Calculations on the Ni-Cu-Zn compound NiCuZn₂ (Fm-3m) with r²SCAN yield an ε_2 at 3 eV excluding the intraband (Drude) term of 8.5 and an ε_2 at 5 eV excluding the intraband (Drude) term of 6.0.
With r2SCAN+rVV10, we obtain for NaH₂AsO₄·H₂O (P2₁/m) a slope of E_g versus pressure of 65.9 meV/GPa, a calculated band-gap deformation potential dE_g/d ln V of -2.31 eV, a calculated direct-gap volume deformation potential a_V of -2.81 eV and a bulk modulus of 35.1 GPa.
Calculations on the Sc-Mg-Ag-Ga compound ScMgAgGa (F-43m) with r²SCAN yield an unscreened Drude ħω_p of 5.27 eV, a lowest plasmon energy ħω_pl of 12.68 eV, a −ε′/ε″ (633 nm) of 0.09, an absorptance averaged over the solar spectrum in the opaque limit of 42 %, a luminous transmittance of a 10 nm thick film of 33 % and a mean ε2 over 800–2500 nm (interband only, no Drude term) of 25.
Calculations on the yttrium zirconium nitride Y₄ZrN₅ (I4/m) with r²SCAN yield an ε_2 at 3 eV excluding the intraband (Drude) term of 5.1 and an ε_2 at 5 eV excluding the intraband (Drude) term of 4.2.
Calculations on the Sr-Mg-Ag compound SrMg₂Ag₂ (I4/mmm) with r²SCAN yield a heat of formation of -0.22 eV/atom.
With r²SCAN, we obtain for Ti5NbC3 (C2/m) a heat of formation of -0.71 eV/atom.
Calculations on the strontium silver vanadium telluride SrAgVTe₃ (P2₁/m) with r2SCAN+rVV10 yield a volume dependence of the magnetic moment, ∂ln m/∂ln V of 0.43 and a bulk modulus of 39.6 GPa.
Calculations on the Au-Al-Sn compound Au₅AlSn₄ (P-1) with r²SCAN yield a cell volume per atom of 21.6 Å3/atom.
Calculations on the lithium thallium gallium chloride LiTlGa₂Cl₈ (R-3) with r2SCAN+rVV10 shifted to the HSE06 gap yield an optical absorption edge at 1 μm⁻¹ (direct transitions only) of 6.25 eV, a calculated excess of the optical onset over the energy gap of 0.04 eV, an optical absorption edge at 10 μm⁻¹ (direct transitions only) of 6.39 eV, a direct absorption coefficient at 589 nm of 0.00 per μm and a theoretical maximum power conversion efficiency of a 0.5 μm thick solar cell from direct absorption of 0.0 %.
With r²SCAN, we obtain for Zr3Ni2Si4 (C2/m) a real dielectric function ε_1(633 nm) of 3.9 and an imaginary dielectric function ε_2(633 nm) of 21.
Calculations on YPd6Ge (P4/mmm) with r²SCAN yield a mean ε2 over 800–2500 nm (interband only, no Drude term) of 26.
Calculations on PdCuAu6 (P4/mmm) with r²SCAN yield a mean ε2 over 800–2500 nm (interband only, no Drude term) of 12.
Calculations on Rb₂SiSe₃ (C2/m) with r2SCAN+rVV10 yield a distance to the convex hull of 0.0 meV/atom, an E_coh of 3.58 eV/atom and a mass per unit volume of 3.69 g/cm3.
Calculations on Ca4InGa (C2/c) with r²SCAN yield a spontaneous magnetization of 0.036 T and a spin polarization at E_F of -54 %.
Calculations on BaCa2ZnSe4 (Cmcm) with r2SCAN + spin-orbit coupling yield a spin-splitting energy ΔE (VB) of 0.00 meV, an α (VB spin splitting) of 0.00 eV Å, a SOC-induced conduction-band spin splitting of 0.00 meV and a linear spin-splitting coefficient of the conduction band of 0.00 eV Å.
With HSE, we obtain for LiVSi₂O₆ clinopyroxene (C2/c) a calculated energy gap of 3.43 eV.
Calculations on the radium iron oxide Ra₂Fe₂O₅ (P4/mmm) with r2SCAN+U yield a minimum iron–oxygen bond distance d_min of 1.90 Å and a minimum radium–oxygen bond distance d_min of 2.81 Å.
Calculations on the lithium mercury tin selenide Li₂HgSnSe₄ (I-42m) with r2SCAN+rVV10 yield an in-plane (ab) electron effective mass of 0.16 mₑ and an electron effective mass along c of 0.21 mₑ.
With r2SCAN+rVV10, we obtain for Ca6LaTe8 (Fm-3m) a real dielectric function ε_1(633 nm) of 5.8 and an imaginary dielectric function ε_2(633 nm) of 0.05.
Calculations on the rubidium sodium manganese iodide RbNa₂MnI₆ (P1) with r2SCAN+U+rVV10 yield a Mn quadrupolar coupling constant C_Q (absolute value) of 9.75 MHz and a frequency of the uppermost Mn NQR line of 2.67 MHz.
Calculations on the Ni-Ir-Zn compound Ni₁₅IrZn₄ (P4/mmm) with r²SCAN yield an average Bader charge of Ni of -0.05 e, an average Bader charge of Ir of -0.50 e and an average Bader charge of Zn of 0.31 e.
With r2SCAN+U shifted to the HSE06 gap, we obtain for MgFe₄(PO₄)₄ (P-1) a calculated excess of the optical onset over the energy gap of 1.33 eV, an optical absorption edge at 10 μm⁻¹ (direct transitions only) of 2.81 eV, a direct absorption coefficient at 589 nm of 0.067 per μm and a theoretical maximum power conversion efficiency of a 0.5 μm thick solar cell from direct absorption of 7.2 %.
With r²SCAN, we obtain for Y₅Si₃H (P6₃/mcm) a lightness (L*) of 72, a CIE a* of -1, a CIE 1976 b* coordinate of -3 and a C* of 3.
With r2SCAN+rVV10, we obtain for the lanthanum yttrium chloride LaYCl₆ (R-3) an in-plane (ab) electron effective mass of 27 mₑ and an electron effective mass along c of 22 mₑ.